Simulation summary

Task: estimate the PBE result for α-GaPO4 (P3121) (remark: doubtful).
Answer: directionally averaged hole effective mass (harmonic mean) 6.712 m₀

Q: What does AM05 give for rhombohedral BaTiO3 (R3m) (+2% biaxial strain in the (0001) plane, other dimensions held)?
A: The directionally averaged hole effective mass (harmonic mean) is 1.394 m₀, the E_strain is 8.824 meV/atom and the mean in-plane stress (negative in compression) is 5.480 GPa.